First-principles data

Compound, Symmetry, Method, R(450 nm) [%], R(550 nm) [%], R(633 nm) [%], R(650 nm) [%]
ScNiRu₂B, "P4/mmm, No. 123", r2SCAN meta-GGA, 52, 52, 53, 53
Mo5B2As, I4/mcm, r2SCAN meta-GGA, 50, 57, 65, 68